Calculations on tetragonal CuRhRuTa (space group P4mm) (on the lattice of TaRuRhAl) with PBEsol yield a resistivity times mean free path, ρλ (in the basal plane) of 11.64 10⁻¹⁶ Ω m² and a resistivity times mean free path, ρλ (along c) of 26.20 10⁻¹⁶ Ω m².
Calculations on WMoN (space group R3m) with r2SCAN yield a calculated band gap of 0.00 eV.